{"formula": "triclinic W2La2O9", "case": "CB electrons", "xc": "HSE06 with spin–orbit coupling", "Seebeck coefficient at 300 K (doping 1e+18 per cm³) [μV/K]": -661, "Seebeck coefficient at 300 K (doping 1e+19 per cm³) [μV/K]": -463, "Seebeck coefficient at 300 K (doping 1e+20 per cm³) [μV/K]": -268, "Seebeck coefficient at 300 K (doping 1e+21 per cm³) [μV/K]": -88}
{"formula": "monoclinic Cu2SiS3", "sg": "Cc", "case": "p-type carriers", "xc": "HSE06 with spin–orbit coupling", "Seebeck coefficient at 300 K (doping 1e+18 per cm³) [μV/K]": 603, "Seebeck coefficient at 300 K (doping 1e+19 per cm³) [μV/K]": 406, "Seebeck coefficient at 300 K (doping 1e+20 per cm³) [μV/K]": 221, "Seebeck coefficient at 300 K (doping 1e+21 per cm³) [μV/K]": 84}
{"formula": "ZnCdSe2", "sg": "P3m1", "case": "CB electrons", "xc": "r2SCAN with spin–orbit coupling", "Seebeck coefficient at 300 K (doping 1e+18 per cm³) [μV/K]": -221, "Seebeck coefficient at 300 K (doping 1e+19 per cm³) [μV/K]": -76}
{"formula": "Sr6CdSnB6O18", "sg": "R-3", "case": "CB electrons", "xc": "r2SCAN with spin–orbit coupling", "Seebeck coefficient at 300 K (doping 1e+18 per cm³) [μV/K]": -424, "Seebeck coefficient at 300 K (doping 1e+19 per cm³) [μV/K]": -232, "Seebeck coefficient at 300 K (doping 1e+20 per cm³) [μV/K]": -79}
{"formula": "Ta2W2O11", "sg": "R-3m", "case": "electrons", "xc": "r2SCAN with spin–orbit coupling", "Seebeck coefficient at 300 K (doping 1e+18 per cm³) [μV/K]": -464, "Seebeck coefficient at 300 K (doping 1e+19 per cm³) [μV/K]": -270, "Seebeck coefficient at 300 K (doping 1e+20 per cm³) [μV/K]": -108, "Seebeck coefficient at 300 K (doping 1e+21 per cm³) [μV/K]": -40}
{"formula": "CuPt-ordered GaInAs2", "case": "p-type carriers", "xc": "r2SCAN with spin–orbit coupling", "remark": "The undoped crystal's own electrons and holes change the coefficient by 10 μV/K or more up to 10¹⁸ per cm³ at 300 K, up to 10¹⁹ at 600 K and up to 10¹⁹ at 900 K, and the second set's often at heavier doping and lower temperature too. Those values, of which some even have their sign reversed, hang on the gap, and on giving electrons and holes the same relaxation time. r2SCAN usually makes a gap too narrow. HSE06 gives these bands a gap of 0.38 eV", "Seebeck coefficient at 300 K (doping 1e+18 per cm³) [μV/K]": 253, "Seebeck coefficient at 300 K (doping 1e+19 per cm³) [μV/K]": 193, "Seebeck coefficient at 300 K (doping 1e+20 per cm³) [μV/K]": 98, "Seebeck coefficient at 300 K (doping 1e+21 per cm³) [μV/K]": 38}
{"formula": "CuBiS", "sg": "P1", "case": "p-type carriers", "xc": "r2SCAN with spin–orbit coupling", "remark": "The undoped crystal's own electrons and holes change the coefficient by 10 μV/K or more up to 10²¹ per cm³ at 300 K, up to 10²¹ at 600 K and up to 10²¹ at 900 K, and the second set's often at heavier doping and lower temperature too. Those values, of which some even have their sign reversed, hang on the overlap, and on giving electrons and holes the same relaxation time. r2SCAN can close a real gap. HSE06 gives these bands no gap", "Seebeck coefficient at 300 K (doping 1e+18 per cm³) [μV/K]": 4, "Seebeck coefficient at 300 K (doping 1e+19 per cm³) [μV/K]": 4, "Seebeck coefficient at 300 K (doping 1e+20 per cm³) [μV/K]": 7, "Seebeck coefficient at 300 K (doping 1e+21 per cm³) [μV/K]": 14}
{"formula": "SnZrF6", "sg": "Fm-3m", "case": "p-type carriers", "xc": "r2SCAN with spin–orbit coupling", "Seebeck coefficient at 300 K (doping 1e+18 per cm³) [μV/K]": 581, "Seebeck coefficient at 300 K (doping 1e+19 per cm³) [μV/K]": 383, "Seebeck coefficient at 300 K (doping 1e+20 per cm³) [μV/K]": 196, "Seebeck coefficient at 300 K (doping 1e+21 per cm³) [μV/K]": 65}
{"formula": "ScCu3S3", "sg": "R-3", "case": "p-type carriers", "xc": "HSE06 with spin–orbit coupling", "Seebeck coefficient at 300 K (doping 1e+18 per cm³) [μV/K]": 521, "Seebeck coefficient at 300 K (doping 1e+19 per cm³) [μV/K]": 328, "Seebeck coefficient at 300 K (doping 1e+20 per cm³) [μV/K]": 174, "Seebeck coefficient at 300 K (doping 1e+21 per cm³) [μV/K]": 59}
{"formula": "Zn2SnGeN4", "sg": "Pmn21", "case": "holes", "xc": "r2SCAN with spin–orbit coupling", "remark": "The undoped crystal's own electrons and holes change the coefficient by 10 μV/K or more up to 10¹⁸ per cm³ at 900 K, and the second set's often at heavier doping and lower temperature too. Those values hang on the gap, and on giving electrons and holes the same relaxation time. r2SCAN usually makes a gap too narrow. HSE06 gives these bands a gap of 1.94 eV", "Seebeck coefficient at 300 K (doping 1e+18 per cm³) [μV/K]": 523, "Seebeck coefficient at 300 K (doping 1e+19 per cm³) [μV/K]": 328, "Seebeck coefficient at 300 K (doping 1e+20 per cm³) [μV/K]": 151, "Seebeck coefficient at 300 K (doping 1e+21 per cm³) [μV/K]": 60}
{"formula": "PtCs2C2", "sg": "P-3m1", "case": "p-type carriers", "xc": "r2SCAN with spin–orbit coupling", "remark": "The undoped crystal's own electrons and holes change the coefficient by 10 μV/K or more up to 10¹⁸ per cm³ at 900 K, and the second set's often at heavier doping and lower temperature too. Those values hang on the gap, and on giving electrons and holes the same relaxation time. r2SCAN usually makes a gap too narrow. HSE06 gives these bands a gap of 1.53 eV", "Seebeck coefficient at 300 K (doping 1e+18 per cm³) [μV/K]": 674, "Seebeck coefficient at 300 K (doping 1e+19 per cm³) [μV/K]": 475, "Seebeck coefficient at 300 K (doping 1e+20 per cm³) [μV/K]": 276, "Seebeck coefficient at 300 K (doping 1e+21 per cm³) [μV/K]": 68}
{"formula": "RbZnH2Se2O6Br", "sg": "P2/c", "case": "p-type carriers", "xc": "HSE06 with spin–orbit coupling", "Seebeck coefficient at 300 K (doping 1e+18 per cm³) [μV/K]": 670, "Seebeck coefficient at 300 K (doping 1e+19 per cm³) [μV/K]": 472, "Seebeck coefficient at 300 K (doping 1e+20 per cm³) [μV/K]": 277, "Seebeck coefficient at 300 K (doping 1e+21 per cm³) [μV/K]": 94}
{"formula": "fluoro-tremolite Mg5Ca2Si8O22F2", "case": "CB electrons", "xc": "HSE06 with spin–orbit coupling", "Seebeck coefficient at 300 K (doping 1e+18 per cm³) [μV/K]": -397, "Seebeck coefficient at 300 K (doping 1e+19 per cm³) [μV/K]": -207, "Seebeck coefficient at 300 K (doping 1e+20 per cm³) [μV/K]": -64}
{"formula": "SnScAuTe3", "sg": "P21/m", "case": "CB electrons", "xc": "r2SCAN with spin–orbit coupling", "remark": "The undoped crystal's own electrons and holes change the coefficient by 10 μV/K or more up to 10¹⁸ per cm³ at 300 K, up to 10¹⁹ at 600 K and up to 10²⁰ at 900 K, and the second set's often at heavier doping and lower temperature too. Those values, of which some even have their sign reversed, hang on the gap, and on giving electrons and holes the same relaxation time. r2SCAN usually makes a gap too narrow. HSE06 gives these bands a gap of 0.54 eV", "Seebeck coefficient at 300 K (doping 1e+18 per cm³) [μV/K]": -437, "Seebeck coefficient at 300 K (doping 1e+19 per cm³) [μV/K]": -258, "Seebeck coefficient at 300 K (doping 1e+20 per cm³) [μV/K]": -119, "Seebeck coefficient at 300 K (doping 1e+21 per cm³) [μV/K]": -54}
{"formula": "CuLaSe2", "sg": "P21/c", "case": "p-type carriers", "xc": "HSE06 with spin–orbit coupling", "Seebeck coefficient at 300 K (doping 1e+18 per cm³) [μV/K]": 394, "Seebeck coefficient at 300 K (doping 1e+19 per cm³) [μV/K]": 207, "Seebeck coefficient at 300 K (doping 1e+20 per cm³) [μV/K]": 74, "Seebeck coefficient at 300 K (doping 1e+21 per cm³) [μV/K]": 38}
{"formula": "MoWS4", "sg": "Cmm2", "case": "CB electrons", "xc": "r2SCAN with spin–orbit coupling", "remark": "The undoped crystal's own electrons and holes change the coefficient by 10 μV/K or more up to 10¹⁸ per cm³ at 900 K, and the second set's often at heavier doping and lower temperature too. Those values hang on the gap, and on giving electrons and holes the same relaxation time. r2SCAN usually makes a gap too narrow. HSE06 gives these bands a gap of 1.49 eV", "Seebeck coefficient at 300 K (doping 1e+18 per cm³) [μV/K]": -538, "Seebeck coefficient at 300 K (doping 1e+19 per cm³) [μV/K]": -347, "Seebeck coefficient at 300 K (doping 1e+20 per cm³) [μV/K]": -191, "Seebeck coefficient at 300 K (doping 1e+21 per cm³) [μV/K]": -77}
{"formula": "K3SiTe3", "sg": "C2/m", "case": "CB electrons", "xc": "HSE06 with spin–orbit coupling", "Seebeck coefficient at 300 K (doping 1e+18 per cm³) [μV/K]": -483, "Seebeck coefficient at 300 K (doping 1e+19 per cm³) [μV/K]": -288, "Seebeck coefficient at 300 K (doping 1e+20 per cm³) [μV/K]": -120, "Seebeck coefficient at 300 K (doping 1e+21 per cm³) [μV/K]": -28}
{"formula": "GeSe2", "sg": "Fdd2", "case": "p-type carriers", "xc": "HSE06 with spin–orbit coupling", "Seebeck coefficient at 300 K (doping 1e+18 per cm³) [μV/K]": 671, "Seebeck coefficient at 300 K (doping 1e+19 per cm³) [μV/K]": 473, "Seebeck coefficient at 300 K (doping 1e+20 per cm³) [μV/K]": 282, "Seebeck coefficient at 300 K (doping 1e+21 per cm³) [μV/K]": 117}
{"formula": "NaSn(C2O4)F·H2O", "sg": "P-1", "case": "CB electrons", "xc": "HSE06 with spin–orbit coupling", "Seebeck coefficient at 300 K (doping 1e+18 per cm³) [μV/K]": -706, "Seebeck coefficient at 300 K (doping 1e+19 per cm³) [μV/K]": -508, "Seebeck coefficient at 300 K (doping 1e+20 per cm³) [μV/K]": -312, "Seebeck coefficient at 300 K (doping 1e+21 per cm³) [μV/K]": -129}
{"formula": "chalcopyrite SnCdAs2", "case": "p-type carriers", "xc": "r2SCAN with spin–orbit coupling", "remark": "The undoped crystal's own electrons and holes change the coefficient by 10 μV/K or more up to 10¹⁹ per cm³ at 300 K, up to 10¹⁹ at 600 K and up to 10²⁰ at 900 K, and the second set's often at heavier doping and lower temperature too. Those values, of which some even have their sign reversed, hang on the gap, and on giving electrons and holes the same relaxation time. r2SCAN usually makes a gap too narrow. HSE06 gives these bands a gap of 0.25 eV", "Seebeck coefficient at 300 K (doping 1e+18 per cm³) [μV/K]": 34, "Seebeck coefficient at 300 K (doping 1e+19 per cm³) [μV/K]": 199, "Seebeck coefficient at 300 K (doping 1e+20 per cm³) [μV/K]": 101, "Seebeck coefficient at 300 K (doping 1e+21 per cm³) [μV/K]": 42}
{"formula": "Sr2CaAl2As4", "sg": "C2/m", "case": "electrons", "xc": "HSE06 with spin–orbit coupling", "Seebeck coefficient at 300 K (doping 1e+18 per cm³) [μV/K]": -395, "Seebeck coefficient at 300 K (doping 1e+19 per cm³) [μV/K]": -207, "Seebeck coefficient at 300 K (doping 1e+20 per cm³) [μV/K]": -72}
{"formula": "SrAl2Si2O8", "sg": "C2/c", "case": "electrons", "xc": "HSE06 with spin–orbit coupling", "Seebeck coefficient at 300 K (doping 1e+18 per cm³) [μV/K]": -395, "Seebeck coefficient at 300 K (doping 1e+19 per cm³) [μV/K]": -205, "Seebeck coefficient at 300 K (doping 1e+20 per cm³) [μV/K]": -63}
{"formula": "Ba2SiP2", "sg": "P21/c", "case": "holes", "xc": "r2SCAN with spin–orbit coupling", "remark": "The undoped crystal's own electrons and holes change the coefficient by 10 μV/K or more up to 10¹⁸ per cm³ at 600 K and up to 10¹⁹ at 900 K, and the second set's often at heavier doping and lower temperature too. Those values, of which some even have their sign reversed, hang on the gap, and on giving electrons and holes the same relaxation time. r2SCAN usually makes a gap too narrow. HSE06 gives these bands a gap of 0.80 eV", "Seebeck coefficient at 300 K (doping 1e+18 per cm³) [μV/K]": 453, "Seebeck coefficient at 300 K (doping 1e+19 per cm³) [μV/K]": 261, "Seebeck coefficient at 300 K (doping 1e+20 per cm³) [μV/K]": 104, "Seebeck coefficient at 300 K (doping 1e+21 per cm³) [μV/K]": 52}
{"formula": "MgCu2SiSe4", "sg": "I-42m", "case": "p-type carriers", "xc": "r2SCAN with spin–orbit coupling", "Seebeck coefficient at 300 K (doping 1e+18 per cm³) [μV/K]": 547, "Seebeck coefficient at 300 K (doping 1e+19 per cm³) [μV/K]": 353, "Seebeck coefficient at 300 K (doping 1e+20 per cm³) [μV/K]": 183, "Seebeck coefficient at 300 K (doping 1e+21 per cm³) [μV/K]": 79}
{"formula": "In2Te2Se", "sg": "Cc", "case": "p-type carriers", "xc": "HSE06 with spin–orbit coupling", "Seebeck coefficient at 300 K (doping 1e+18 per cm³) [μV/K]": 418, "Seebeck coefficient at 300 K (doping 1e+19 per cm³) [μV/K]": 233, "Seebeck coefficient at 300 K (doping 1e+20 per cm³) [μV/K]": 109, "Seebeck coefficient at 300 K (doping 1e+21 per cm³) [μV/K]": 35}
{"formula": "In4SeS5", "sg": "Pmmn", "case": "p-type carriers", "xc": "r2SCAN with spin–orbit coupling", "remark": "The undoped crystal's own electrons and holes change the coefficient by 10 μV/K or more up to 10¹⁹ per cm³ at 900 K, and the second set's often at heavier doping and lower temperature too. Those values hang on the gap, and on giving electrons and holes the same relaxation time. r2SCAN usually makes a gap too narrow. HSE06 gives these bands a gap of 1.27 eV", "Seebeck coefficient at 300 K (doping 1e+18 per cm³) [μV/K]": 566, "Seebeck coefficient at 300 K (doping 1e+19 per cm³) [μV/K]": 369, "Seebeck coefficient at 300 K (doping 1e+20 per cm³) [μV/K]": 187, "Seebeck coefficient at 300 K (doping 1e+21 per cm³) [μV/K]": 74}
{"formula": "Th2N2S", "sg": "P-3m1", "case": "p-type carriers", "xc": "r2SCAN with spin–orbit coupling", "Seebeck coefficient at 300 K (doping 1e+18 per cm³) [μV/K]": 640, "Seebeck coefficient at 300 K (doping 1e+19 per cm³) [μV/K]": 441, "Seebeck coefficient at 300 K (doping 1e+20 per cm³) [μV/K]": 244, "Seebeck coefficient at 300 K (doping 1e+21 per cm³) [μV/K]": 63}
{"formula": "Ti2ZrBa3O9", "sg": "P-3m1", "case": "CB electrons", "xc": "r2SCAN with spin–orbit coupling", "Seebeck coefficient at 300 K (doping 1e+18 per cm³) [μV/K]": -619, "Seebeck coefficient at 300 K (doping 1e+19 per cm³) [μV/K]": -422, "Seebeck coefficient at 300 K (doping 1e+20 per cm³) [μV/K]": -234, "Seebeck coefficient at 300 K (doping 1e+21 per cm³) [μV/K]": -89}
{"formula": "Ho2O2S", "sg": "P-3m1", "case": "p-type carriers", "xc": "r2SCAN with spin–orbit coupling", "Seebeck coefficient at 300 K (doping 1e+18 per cm³) [μV/K]": 562, "Seebeck coefficient at 300 K (doping 1e+19 per cm³) [μV/K]": 367, "Seebeck coefficient at 300 K (doping 1e+20 per cm³) [μV/K]": 190, "Seebeck coefficient at 300 K (doping 1e+21 per cm³) [μV/K]": 66}
{"formula": "AlGaO3", "sg": "R32", "case": "CB electrons", "xc": "r2SCAN with spin–orbit coupling", "Seebeck coefficient at 300 K (doping 1e+18 per cm³) [μV/K]": -355, "Seebeck coefficient at 300 K (doping 1e+19 per cm³) [μV/K]": -170, "Seebeck coefficient at 300 K (doping 1e+20 per cm³) [μV/K]": -48}
{"formula": "DyAs", "sg": "Fm-3m", "case": "electrons", "xc": "r2SCAN with spin–orbit coupling", "remark": "The undoped crystal's own electrons and holes change the coefficient by 10 μV/K or more up to 10²⁰ per cm³ at 300 K, up to 10²¹ at 600 K and up to 10²¹ at 900 K, and the second set's often at heavier doping and lower temperature too. Those values hang on the overlap, and on giving electrons and holes the same relaxation time. r2SCAN can close a real gap. In the DFT code and without spin-orbit coupling, HSE06 gives these bands no gap", "Seebeck coefficient at 300 K (doping 1e+18 per cm³) [μV/K]": -7, "Seebeck coefficient at 300 K (doping 1e+19 per cm³) [μV/K]": -7, "Seebeck coefficient at 300 K (doping 1e+20 per cm³) [μV/K]": -9, "Seebeck coefficient at 300 K (doping 1e+21 per cm³) [μV/K]": -12}
{"formula": "CoMoB", "sg": "Pnma", "case": "p-type carriers", "xc": "HSE06 with spin–orbit coupling", "Seebeck coefficient at 300 K (doping 1e+18 per cm³) [μV/K]": 1, "Seebeck coefficient at 300 K (doping 1e+19 per cm³) [μV/K]": 1, "Seebeck coefficient at 300 K (doping 1e+20 per cm³) [μV/K]": 3, "Seebeck coefficient at 300 K (doping 1e+21 per cm³) [μV/K]": 14}